Calculated properties

Within PBEsol, substitutional Ag on Ni sites at the Σ3 (112)[1-10] STGB in CsCl-structured NiAl (boundary loaded with 1.24 solute atoms per nm²) (remark: not checked against measurements) is found to have a segregation energy at the most favourable site relative to the corresponding bulk NiAl site, negative if bound of -0.32 eV.